Calculated properties

Within r2SCAN meta-GGA, As1 Ca1 S3 (#14) is found to have an E_form of -1.0 eV atom⁻¹.
Within r2SCAN meta-GGA, Ni5Si (C2/m) is found to have a C46 of -2.9 GPa.
the scandium nickel boride Sc4NiB14 (#128) was studied in r2SCAN meta-GGA, where its average Sc Bader charge equals 1.70 e, its average Ni Bader charge equals -0.14 e and its average B Bader charge equals -0.48 e.
the yttrium copper antimonide YCuSb (#187) was studied in r2SCAN meta-GGA, where its density of states at the Fermi energy including spin-orbit interaction equals 0.49 per eV per atom.
Within r2SCAN meta-GGA, the calcium copper silver germanide Ca2Cu4AgGe3 (#115) is found to have an occupation n_3d per Cu atom of 9.7, an occupied Cu 3d band centre relative to EF of -3.26 eV, an occupation n_4d per Ag atom of 9.8, an occupied Ag 4d band centre relative to EF of -5.30 eV, an occupation n_4s per Ge atom of 1.6 and an occupied Ge 4s band centre relative to EF of -8.69 eV.
Within r²SCAN+rVV10, W2MoSe4S2 (P3m1) is found to have an average W Bader charge of 1.16 e, an average Mo Bader charge of 1.34 e, an average Se Bader charge of -0.57 e and an average S Bader charge of -0.68 e.
Within r²SCAN+SOC, olivine-type Ca2GeS4 is found to have a SOC-induced valence-band spin splitting of 0.00 meV, a valence-band spin-splitting constant of 0.00 eV Å, a CB spin splitting of 0.00 meV and a spin-splitting coefficient αCB of 0.00 eV Å.
Within r2SCAN meta-GGA, Ir3Te4S2 (C2/m) is found to have an electric field gradient (EFG) Vzz at sulfur nuclei of -9.41 ×10²¹ V/m², an asymmetry parameter of the electric field gradient at S of 0.67, a magnitude of e²qQ/h at the S site of 15.8 MHz and a highest nuclear quadrupole resonance frequency of sulfur of 8.46 MHz.